Density, by material and method

pyrite-type MgO2: calculated: PBE0 3.31 g/cm³; HSE06 3.312 g/cm³; r²SCANh 3.34 g/cm³; LDA 3.431 g/cm³; PBE 3.18 g/cm³ | measured: 3.3 g/cm³
PbBi2S4 (Pnma): calculated: HSEsol 7.32 g/cm³; r²SCAN+rVV10 7.15 g/cm³; HSE06 6.82 g/cm³; r2SCAN 6.85 g/cm³ | measured: 7.136 g/cm³ (galenobismutite, polycrystal)
epsilon-TiH2: calculated: PBEsol 3.968 g/cm³; r²SCAN+rVV10 3.91 g/cm³; PBE 3.841 g/cm³; derived from the RPA on the volume (on r²SCAN's orbitals) 3.86 g/cm³; r2SCAN 3.89 g/cm³ | measured: 3.9 g/cm³ (tetragonal); 3.91 g/cm³ (face-centred tetragonal)
orthorhombic RhGe: calculated: PBE 9.379 g/cm³; LDA 10.03 g/cm³; r2SCAN 9.65 g/cm³; revTPSS 9.91 g/cm³; PBEsol 9.777 g/cm³ | measured: 9.7 g/cm³ (orthorhombic); 9.8 g/cm³